First-principles data

Q: What does r²SCAN give for Y2NiGe6 (Amm2, #38)?
A: The formation enthalpy is -0.54 eV atom⁻¹.

Task: estimate the r²SCAN result for HfPdZn4 (P6/mmm).
Answer: mean Bader atomic volume of hafnium 14.5 Å3, mean Bader atomic volume of palladium 18.6 Å3 and mean Bader atomic volume of zinc 14.5 Å3

Task: estimate the r²SCAN result for Pt2Ag3Au3 (Immm, #71).
Answer: electronic density of states at the Fermi level N(EF) 0.37 per eV per atom

Task: estimate the r²SCAN+U result for Rb3Pu(PO4)2 (C2/m).
Answer: mean Bader atomic volume of rubidium 25.3 Å3, mean Bader atomic volume of plutonium 18.9 Å3, mean Bader atomic volume of phosphorus 2.8 Å3 and mean Bader atomic volume of oxygen 17.0 Å3